{"formula": "dissociative ionization of gaseous Ni(NH2)2 to Ni(NH2)⁺ + NH2 + 2e⁻ by electron impact", "xc": "B2GP-PLYP-D3(BJ)//ωB97X-D3(BJ)", "remark": "not checked against measurements", "0 K thermochemical limit for the reaction [eV]": 10.45}
{"formula": "amorphous SiO2 with 4.1 OH/nm²", "case": "reaction O-H* + Ru(acac)2(CO)2 → O-Ru(acac)(CO)2* + Hacac (Ru(acac)2(CO)2 = bis(acetylacetonato)dicarbonylruthenium) at a full inhibitor layer of acetic acid (bound by AcOH + OH* → C2H3O2* + H2O; 3.4 per nm²), less one molecule per cell,, 1.45 nm² supercell, gas pressure 10 Pa", "xc": "transition-state theory on rev-vdW-DF2//r2SCAN+rVV10", "remark": "not checked against measurements; one patch of a glass that a learned potential made; the slab has a lower form; with estimated vibrations", "base-10 logarithm of the per-site net rate in s⁻¹ at 150 °C, assuming no competing reactions": -10.7, "base-10 logarithm of the per-site net rate in s⁻¹ at 250 °C, assuming no competing reactions": -9.4, "base-10 logarithm of the per-site net rate in s⁻¹ at 350 °C, assuming no competing reactions": -8.4}
{"formula": "NiAl(110) with 4.3 F per nm² on the terrace", "case": "etch step *NiF + *F → NiF2(g) (the Ni is an adatom, and takes F from the terrace), 0.92 nm² slab cell", "xc": "r2SCAN+rVV10", "remark": "not checked against measurements; the open-shell product is less sure", "overall reaction energy to the desorbed products [eV]": 3.34, "desorption energy (E_des) of the gas-phase product [eV]": 3.44, "product desorption energy from the most stable adsorption geometry found [eV]": 3.68}
{"formula": "attack of aqueous HF2⁻, accompanied by NH4⁺, that breaks the Ge–Ge bond of the Ge cluster model Ge(GeH3)(OH)2-GeH3", "case": "1 M pre-complexed etchant, +3 explicit H2O, associative route, alternative to the lowest route found", "xc": "r2SCAN-D4/SMD//B3LYP-D4", "remark": "this method missed its lab check; ωB97M-V's barriers for Ge and SiGe are far above those from measured etch rates", "effective activation Gibbs energy at 25 °C (maximum rise above the lowest preceding minimum, reactants included) [kJ mol⁻¹]": 115.7}
{"formula": "HfZrO4 (hafnium zirconate)", "sg": "No. 7", "case": "V(Zr)–W(Hf) center, ordered alloy, lowest-energy configuration for each charge state", "xc": "DD-r2SCAN", "remark": "the supercell may bias an open shell's anisotropy; not checked against measurements", "lowest eigenvalue of the elastic dipole tensor in charge state -4, with the Fermi level at the VBM (positive for lattice expansion) [eV]": 0.9, "middle of the three eigenvalues of the elastic dipole P, charge state q = -4, Fermi level pinned at the VBM, P > 0 for expansion [eV]": 15.9, "largest principal elastic dipole component, q = -4, Fermi level referenced to and set at the VBM (positive sign for lattice dilation) [eV]": 17.9}
{"formula": "single palladium atom on free-standing graphene with a V6 hexavacancy (one ring)", "case": "adsorption geometry, 66-atom sheet under periodic boundary conditions", "xc": "r2SCAN+rVV10", "work function of the atom-bearing side [eV]": 4.99}
{"formula": "V_O + N near the interface of a-HfO2 on a-InGa3Zn2O8", "case": "2.5 Å from interface 1 on the amorphous InGa3Zn2O8 side", "xc": "HSE", "remark": "one site in one model; its depth differs with its charge; this method missed its lab check", "isotropic N-14 hyperfine coupling constant of the atom with the largest spin density, charge state +4 [MHz]": 42.9}
{"formula": "orthorhombic YF3", "sg": "Pnma", "case": "Cu on Y's site", "xc": "r²SCAN", "remark": "this charge state isn't settled", "distance between Cu and its nearest neighbor F in the -1 charge state [Å]": 1.92, "displacement of Cu from the lattice site in charge state -1 [Å]": 0.83, "distance between Cu and its nearest neighbor F in the -4 charge state [Å]": 2.14, "displacement of Cu from the lattice site in charge state -4 [Å]": 1.29}
{"formula": "Ru(0001)-(2×2) with 0.25 ML of O in hcp sites", "case": "F atom (in F3S, which has no bond to the surface; bonded to S; one of 3 alike) of reacted SF6 (split into F3S (with no bond to the surface) and 3 × F (on Ru)), areal coverage of 0.99 per square nanometer", "xc": "PBEsol ΔSCF on r2SCAN+rVV10 geometries", "remark": "its lab check passed, but had no case like this; other products may be lower; a charge-transfer final state, so the main line may lie higher", "BE(F 1s) relative to the Fermi edge with single-line experimental calibration [eV]": 686.90}
{"formula": "La-doped polar orthorhombic HfO2 (Pca2₁) with La on 12.5% of cation sites and charge-compensating vacancies on 3.12% of O sites", "case": "film orientation (001), 0% biaxial strain, Hf28La4O62 simulation cell, one quasi-random structure", "xc": "GGA-PBEsol", "remark": "not checked against measurements", "unit-cell parameter a [Å]": 5.261, "lattice constant b [Å]": 5.091, "unit-cell dimension along the c axis [Å]": 5.140}
{"formula": "water interstitial (H2O or 2 OH) in amorphous In-Ga-Zn oxide of atomic ratio In:Ga:Zn = 3:1:1", "case": "at a site beside a void where it rests at charge 0 as two hydroxyls, with O bonded to Zn at 2.05 Å, In at 2.10 Å, In at 2.53 Å, and O bonded to In at 2.19 Å, In at 2.22 Å, In at 2.33 Å, Fermi level at the conduction band minimum, against water vapour", "xc": "HSE", "remark": "a learned potential made the glass; not checked against measurements, and a related check on crystals missed; without dispersion; one site in one model", "ΔEf (charge 0) [eV]": -0.70}
{"formula": "InGaZnO4 quenched into the amorphous state at 3 K ps⁻¹", "case": "O atom (bonded to 1 In, 1 Ga and 2 Zn; 2.73 Å from the defect) at an O vacancy holding two H (charge 0; as two H on metals; the missing O was bonded to 3 In and 1 Zn; nearest metals Zn at 1.9 Å, In at 2.2 Å, In at 2.2 Å, In at 2.3 Å and Ga at 3.1 Å)", "xc": "LAK on r2SCAN geometries", "remark": "such values missed their lab check; a learned potential made the glass", "¹⁷O QCC (C_Q) [MHz]": -2.87}